{"compound": "Ta_Ir at the Σ3 (111)[1-10] STGB in CsCl-type IrAl", "system": "one solute atom per 0.62 nm²", "method": "RPBE", "remark": "not checked against measurements", "segregation energy from a substitutional site in bulk IrAl (negative if bound) (most stable site) [eV]": -1.29}
{"compound": "S_Ir substitutional defect at the coincidence interface between IrAl(110) and O-terminated SiO2(0001) (α-quartz)", "system": "substituting on the most open Ir site, one solute atom per 1.27 nm², matched at 10:6 surface cells, rotated by 0°, SiO2 strained by 1.4% and -0.6%", "method": "r2SCAN", "remark": "not checked against measurements; an idealized interface, with no sites tried inside the SiO2; the partner has distorted; the host has moments that may be an artifact; the solute relaxes over 1 Å off that site", "segregation energy from a substitutional site in bulk IrAl (negative if bound) [eV]": -4.76}